Simulation summary

## La3OsSi2 (Pnma)
a learned potential, harmonic, on a structure that the potential relaxed and DFT didn't results
lowest optical phonon at Γ (negative if imaginary) by a learned potential: 42 cm⁻¹
highest phonon at Γ without the LO shift by a learned potential: 319 cm⁻¹
lowest phonon among the waves that double the cell (negative if imaginary) by a learned potential: 26 cm⁻¹
most imaginary phonon (negative, or 0 if there is none) by a learned potential: 0 cm⁻¹
top of the phonon spectrum by a learned potential: 325 cm⁻¹
mean phonon frequency by a learned potential: 144 cm⁻¹

## Cs2P2S6 (Immm)
rev-vdW-DF2 results
volume: 29.4 Å³/atom

## Rb2Te3 (Pnma)
HSEsol results
formation energy: -0.81 eV/atom

## rock-salt CaTe (Fm-3m)
strained cells' levels (r2SCAN, without spin-orbit coupling) results
electrons' deformation potential: 3.7 eV

## YMnGe (Pnma)
r2SCAN+rVV10 results
formation energy: -0.72 eV/atom

## CaTi2O5 (Cmcm)
G0W0 with the Bethe-Salpeter equation (from r2SCAN) results
calculated optical gap by G0W0 and the Bethe-Salpeter equation: 3.82 eV
energy of the lowest direct exciton by G0W0 and the Bethe-Salpeter equation: 3.89 eV
calculated binding energy of the exciton that the optical gap counts: 0.55 eV

## Fe4Ni3 (I4/mmm)
r2SCAN results
shear modulus: 61 GPa
Young's modulus: 165 GPa

## FeCo5Ga4 (P4/mmm), u: 6.9, double counting: fixed, bands: r2scan, kelvin: 600
r2SCAN+DMFT at 600 K with U = 6.9 eV and a fixed double counting, paramagnetic, with an assumed rate for phonons results
paramagnet's resistivity at 600 K by DMFT: 114 μΩ cm
paramagnet's Seebeck coefficient at 600 K by DMFT: -20 μV/K

## Nb4H3Se2S6 (P63/mmc), (0001) surface
r2SCAN+rVV10 results
surface energy: 0.18 J/m2

## Mg4Sb2O9 (P-3c1)
HSE06 results
net magnetic moment: 0.00 μB/atom

## ThTc2Si2 (I4/mmm)
r2SCAN results
ratio of the second-greatest to the greatest of the three principal plasma energies: 0.80
share of sunlight that a flat surface absorbs: 47 %
transmittance of daylight through a film 200 nm thick: 0.00 %
plasmonic quality −ε1/ε2 at 555 nm: 0.00
reflectance at 555 nm: 38 %
contrast of the reflectance between polarisations at 555 nm: 7 points

## 1T-stannic sulfide
r2SCAN+rVV10 results
volume: 23.1 Å³/atom

## Al4SnSb2Te (I-42m)
HSE06+D3 results
net magnetic moment: 0.00 μB/atom

## Ti3Ge (P63/mmc), start: r²SCAN
G0W0@r2SCAN results
lifetime of electrons at 2 eV by G0W0: 3.4 fs
inelastic mean free path of electrons at 2 eV by G0W0: 0.8 nm
lifetime of holes at 2 eV by G0W0: 3.2 fs
inelastic mean free path of holes at 2 eV by G0W0: 0.8 nm
inelastic mean free path of electrons at 5 eV by G0W0: 0.3 nm

## MgZrN2 (R-3m)
HSE06 results
formation energy: -1.48 eV/atom

## ordered Ga0.875Al0.125As (F-43m)
HSE06 results
volume: 22.9 Å³/atom

## Zr4FeN2 (Cmcm)
r2SCAN results
shear modulus: 109 GPa
Young's modulus: 270 GPa

## Sr3GeO5 (I4cm)
HSE06 results
calculated least direct gap: 4.50 eV
calculated band gap with spin-orbit coupling: 4.50 eV
density: 5.15 g/cm³
energy above competing phases: 34 meV/atom

## Sr2CdBr6 (P2_1/c)
HSE06 results
calculated band gap: 4.67 eV

## RaAl4O7 (Pnma)
r2SCAN results
formation energy: -3.28 eV/atom

## Lu2GeO5 (C2/c), (10-1) surface
r2SCAN results
ionization energy: 7.28 eV

## CdAlSbS (R3m)
HSE06 results
calculated band gap: 1.02 eV

## In2GeS (I-42d)
r2SCAN+rVV10 results
lattice thermal conductivity along a at 300 K by the Boltzmann equation in r2SCAN: 8.62 W/(m K)
lattice thermal conductivity along b at 300 K by the Boltzmann equation in r2SCAN: 8.62 W/(m K)
lattice thermal conductivity along c at 300 K by the Boltzmann equation in r2SCAN: 7.99 W/(m K)
free path beyond which half of the heat is carried at 300 K by the Boltzmann equation in r2SCAN: 117.1 nm
mean lattice thermal conductivity with one isotope of each element at 300 K by the Boltzmann equation in r2SCAN: 8.52 W/(m K)
share of the heat-carrying phonons' scattering that is by four-phonon collisions at 300 K by the Boltzmann equation in r2SCAN: 23.0 %

## wolframite-type manganese(II) molybdate
Boltzmann equation in r2SCAN+U results
remark: without scattering by spins
ratio of the best direction's lattice thermal conductivity to the worst's at 300 K by the Boltzmann equation in r2SCAN+U: 2.62
lattice thermal conductivity in r2SCAN+U at 300 K in the worst direction: 2.72 W/(m K)
mean lattice thermal conductivity at 300 K by the Boltzmann equation in r2SCAN+U: 4.76 W/(m K)